First-principles data

With r²SCAN, we obtain for HgZn$_{2}$PuO$_{6}$ (space group No. 1) a volume of 13.9 Å³/atom. With r²SCAN, we obtain for Co2Ni5Rh4 (space group C2/m) a volume of 12.0 Å³/atom.